crystal  symmetry  system  method  remark  result  experiment
Ta2O5  Cmmm  -  RPBE  doubtful: it includes the strain energy of another functional's geometry  E_form -2.6 eV per atom  Ta2O5 (phase not stated): formation enthalpy -489 kcal/mol (298 K)
Co3Ni2Si10  R-3m  uniaxial strain ∥ [1-100]: -3%  optB88-vdW  -  near-Fermi-level density of states (DOS, window half-width ≈ 0.4 eV) 0.235 states/eV per atom  -
HfWO5  I4mm  at 6 GPa  PBEsol  -  calculated minimum direct energy gap 1.597 eV  -
NaSbSeTe  P3m1  -  PBEsol  -  average volume per atom 33 Å^3/atom  -